Computed values

Br7Fe2Rb (space group C2, No. 5) by r2SCAN+rVV10 → formation enthalpy -0.97 eV/atom
Li2NiO3 (space group C2/m, No. 12) by PBE → formation enthalpy -1.46 eV/atom
RbKNa4As2 (space group R-3m) by r²SCAN → formation enthalpy -0.49 eV/atom
NaTl3Se4 (space group P4/nbm) by r²SCAN → formation enthalpy -0.52 eV/atom
Rb2Pb2O3 (space group P42/nnm) by r2SCAN+rVV10 → formation enthalpy -1.41 eV/atom
ZrPtGe (space group Pnma) by r²SCAN → formation enthalpy -1.06 eV/atom
ytterbium(II) hydride (space group Pnma, No. 62) by PBE → formation enthalpy -0.57 eV/atom; vs observed: formation enthalpy -182 kJ/mol
Li2O6RuTa (space group Pc, No. 7) by r²SCAN → formation enthalpy -2.19 eV/atom